Computed values

CaLa2SbN in P4/mmm; r²SCAN; a 5.065 angstrom; unit-cell parameter c 4.913 angstrom
trigonal InSiTe3 in P-31m, B at the Si position (BSi), 1 in 6; r2SCAN+D3(BJ); a 7.018 angstrom; unit-cell parameter c 7.175 angstrom; average bond length at the dopant site (4 nearest neighbors) 2.205 angstrom; ΔV/V (per-atom volumes) -2.454 %
orthorhombic FeCo5 in Cmmm; r²SCAN; a 3.509 angstrom; b-axis length 10.68 angstrom; unit-cell parameter c 3.515 angstrom; density 8.834 g/cm^3; mean NN distance 2.457 angstrom; minimum atomic pair distance r_min 2.439 angstrom
triclinic Cd2Zn5Te7 in P1, Sb at the Te position (SbTe) (site 7 of 7), 1 in 14; r²SCAN; a 4.374 angstrom; b-axis length 7.627 angstrom; unit-cell parameter c 13.34 angstrom; average bond length at the dopant site (4 nearest neighbors) 2.635 angstrom; ΔV/V (per-atom volumes) -0.276 %